## Cs4 S14 Ti3 in C2/c
r²SCAN+rVV10 results
density ρ: 3.32 g/cm^3
formation energy with respect to competing phases: -20 meV/atom
cohesive energy (E_coh): 4.12 eV/atom